HSE06 run on bixbyite In2O3 [Ia-3, #206], Li atom occupying an In lattice site, C2-symmetric In site, charge +1, 1 unpaired electron finished: Li–O distance to the 2 nearest O neighbors = 1.99 Å, lithium–oxygen separation for the 3rd to 4th closest neighbouring oxygen atoms = 2.17 Å, Li–O distance (5th to 6th nearest O atoms) = 2.30 Å